Computed values

crystal; symmetry; case; theory; remark; total spin moment per cell [μB]; largest local spin magnetic moment μ_spin [μB]
TlO4Br; Pnma; Cd substituting for Tl, 1 in 4; r²SCAN; doubtful; 0.332; 0.064